Calculated properties

| formula | space group | system | functional | remark | result |
|---|---|---|---|---|---|
| LaYP2 | R-3m | - | MACE-MPA-0 (machine-learned potential) | - | formation energy per atom -1.6 eV atom⁻¹ |
| tetragonal LaMn<sub>2</sub>BSi<sub>2</sub> | P4/mmm, No. 123 | - | LDA | - | DOS within ~0.4 eV of E<sub>F</sub> 0.701 states/eV per atom; spin polarisation in the vicinity of the Fermi level -11.62 %; maximum local spin moment 0.432 Bohr magnetons |
| rhombohedral Zr<sub>3</sub>TaN<sub>4</sub> | R-3m, No. 166 | neutral point defect Vac<sub>N</sub> (next to 6 Zr), 32-atom simulation cell, with respect to the elemental phases | PBEsol | - | formation energy E<sub>f</sub> 3.4 eV |
| monoclinic ordered Mg<sub>0.5</sub>Cd<sub>0.5</sub>S<sub>0.5</sub>Se<sub>0.5</sub> | Cm, No. 8 | - | HSE06 | - | calculated E<sub>g</sub> 2.6 eV |
| SrSi2-type barium disilicide | - | (001) face, slab thickness = 5.0 Å | r2SCAN | doubtful | work function φ 3.0 eV |
| tetragonal CuSnSb<sub>2</sub> | I-42d, No. 122 | neutral point defect Vac<sub>Cu</sub>, 32-atom simulation cell, with respect to the elemental phases | PBEsol | - | formation energy E<sub>f</sub> 0.5 eV |
| tetragonal Pd<sub>2</sub>Ag<sub>2</sub>Al | I4/mmm, No. 139 | (110) face, slab thickness = 6.1 Å | EAM (force field) | - | surface energy 1.2 J/m² |
| Mo2RuAl5 | P4/mmm | neutral Al-on-Mo antisite (next to 12 Al), 32-atom cell | PBEsol | - | DOS within ~0.4 eV of E<sub>F</sub> 0.682 states/eV per atom |
| Ti8Ta | I4/mmm | (110) surface, 12.2 Å film | r2SCAN+D3(BJ) | - | DOS within ~0.2 eV of E<sub>F</sub> 1.872 states/eV per atom |
| monoclinic NaSr<sub>2</sub>LaS<sub>4</sub> | P2/m, No. 10 | neutral point defect La<sub>Sr</sub> (site 2 of 2), 32-atom simulation cell, with respect to the elemental phases | PBEsol | - | formation energy E<sub>f</sub> -0.2 eV |
| rhombohedral cesium nickel fluoride | R3m, No. 160 | neutral point defect Vac<sub>Ni</sub> (site 2 of 2), 30-atom simulation cell, with respect to the elemental phases | r2SCAN+rVV10 | doubtful: it includes the strain energy of another functional's geometry | formation energy E<sub>f</sub> 4.5 eV |
| orthorhombic MgAg<sub>2</sub>Ga<sub>5</sub> | Pbam, No. 55 | point defect Zn<sub>Ga</sub> (site 2 of 3), 1 in every 20 substituted | LDA | - | DOS within ~0.4 eV of E<sub>F</sub> 0.325 states/eV per atom |
| tetragonal Be<sub>6</sub>Nb<sub>8</sub>V | P4/mbm, No. 127 | middle dopant–dopant configuration | PBEsol | - | DOS within ~0.4 eV of E<sub>F</sub> 0.941 states/eV per atom; defect–defect interaction energy (negative if attractive) 0.004 eV |
| 1T-silicon ditelluride | P-3m1, No. 164 | - | LDA | - | DOS within ~0.4 eV of E<sub>F</sub> 0.484 states/eV per atom |
| orthorhombic ordered MgS<sub>0.5</sub>Se<sub>0.5</sub> | Pmmn, No. 59 | (100) face, slab thickness = 3.8 Å | r2SCAN | - | mean nearest-neighbor separation 2.399 angstrom; film thickness (nucleus to nucleus) 2.432 angstrom; shortest interatomic distance 2.361 angstrom |
| orthorhombic BiF<sub>2</sub>Cl | Cmcm, No. 63 | - | PET-MAD-S 1.6 (machine-learned potential) | - | formation energy per atom -2.1 eV atom⁻¹ |